{"formula": "Ca2N", "sg": "R-3m", "xc": "Meep, on r²SCAN", "wire-grid PER at 193 nm [dB]": 11.9, "wire grid polarizer transmission (193 nm) [%]": 29}
{"formula": "Li4CrCl6F", "sg": "R3", "case": "temperature: 300", "xc": "Boltzmann equation in r²SCAN+U", "mean relative phonon linewidth at 300 K (BTE, r2SCAN+U) [%]": 11.69}
{"formula": "tetragonal Ag2BeSiTe4", "sg": "#82", "xc": "DD-r²SCANH with spin-orbit coupling", "calculated band gap [eV]": 1.63}
{"formula": "Zr4NiGe", "sg": "I422", "xc": "r2SCAN", "enthalpy of formation [eV atom⁻¹]": -0.51}
{"formula": "hexagonal ThMn6Ga2Sn4", "sg": "#191", "case": "(10-10)-oriented surface", "xc": "r2SCAN", "γ_surf [J/m2]": 1.04}
{"formula": "RbKTe", "sg": "P4/nmm", "case": "(001) surface", "xc": "r²SCAN+rVV10", "valence band maximum below the vacuum level [eV]": 3.43}
{"formula": "rhombohedral Li4Sn", "sg": "#166", "case": "(01-12)-oriented surface", "xc": "r2SCAN", "γ_surf [J/m2]": 0.47}
{"formula": "orthorhombic TlAgS", "sg": "#62", "xc": "r²SCAN+rVV10", "total magnetic moment per atom [μB per atom]": 0.00}